First-principles data

r2SCAN meta-GGA predicts that a Σ13(510) grain boundary in tungsten with boron segregated to interstitial site 1 has an energy of segregation per defect of -4.61 eV, a volume expansion per unit boundary area of 0.360 Å and a specific resistance of 1.005 fΩ m².
HSE06+SOC gives Ga for Si in plane 4 (site 1, with 2 Ge and 2 Si as neighbours) at a contact of amorphous Ti0.62(Si,Ge)0.38 on Si0.5Ge0.5, sample 1 an E$_{seg}$ relative to the bulk of -0.257 eV and a change in electron Schottky barrier height of 0.706 eV.
r2SCAN meta-GGA gives a (10$\bar{1}$1) GB in Ru modeled in a 2-fold cell with one atom missing at the spacious site and another at the tight site an energy of segregation per defect of -0.398 eV, a volume expansion per unit boundary area of 0.730 Å and a specific resistance of 0.8623 fΩ m².
PET-MAD (a learned potential) gives the Σ3(112) GB of W with B_i at site 1 and Cl_W at the loose site (2× cell) an energy of segregation per defect of -1.00 eV and a volume expansion per unit boundary area of 0.901 Å.
PET-MAD (a learned potential) predicts that a Σ3 (110) twist grain boundary in Mo with S at interstitial site 1 has an energy of segregation per defect of -0.219 eV, a grain boundary excess energy of 0.486 J m⁻² and a volume expansion per unit boundary area of 0.545 Å.
PET-MAD (a learned potential) predicts that the co-doped Cu Σ13(510) GB (C_Cu at the open site, S_Cu at the tight site) has an energy of segregation per defect of -0.321 eV and a volume expansion per unit boundary area of 1.08 Å.
r2SCAN predicts that oxygen on a monolayer of Re on Pt on Re(0001) at -2% strain has an E$_{ad}$ of O at 1/4 ML coverage of -3.51 eV, a differential adsorption energy of oxygen on going from 1/4 to 1/2 monolayer of -3.51 eV, an adsorption energy E$_{ads}$ of the O added between 1/2 and 1 ML of -3.20 eV and a perpendicular O vibrational frequency at 1/4 ML of 541 cm-1.
PET-MAD (a learned potential) predicts that Be hopping along Si³⁺-O-Si³⁺ at a Si(111)/SiO2 interface, model E (across 1: Si-O-Si 114°) at -1.5% strain has a formation energy referenced to the atom in crystalline Si of 0.187 eV and a migration energy of 0.758 eV.